Calculations on Nb1 O8 Ti1 V2 in Cmmm, no. 65 ((100) biaxial strain, ε = +2.4%) with r²SCAN+D3(BJ) yield an electronic density of states near the Fermi level (within about 0.4 eV) of 0.329 states/eV per atom, a spin polarization around the Fermi energy of 99.76 % and a maximum spin magnetic moment on a single atom of 1.174 μ_B.